Computed values

At the r²SCAN level, KInSb4 (space group Pnma, #62) (gap: own, wavelength: 589, thickness: 500) shows a calculated energy of the absorption threshold above the fundamental gap of 0.14 eV, a calculated Kane energy parameter of the lowest vertical band-to-band transition of 0.00 eV, a 589 nm refractive index of 4.25 and a refractive-index anisotropy at 589 nm of 0.406. According to r²SCAN, Ni2Pd3 (space group P-1, #2) has a volumetric mass density of 10.77 g/cc, a formation energy ΔE_cp relative to the most competing phases of 44 meV/atom, a cohesive energy E_c of 4.30 eV/atom and an electronic density of states at the Fermi level N(E_F) of 0.79 per eV per atom. According to r²SCAN, SrTaS3 (space group Pnma) has a formation energy from the elements of -1.64 eV/atom. At the r2SCAN+rVV10 level, CaCuP (space group P63/mmc) shows a mean atomic volume of 18.1 Å3/atom.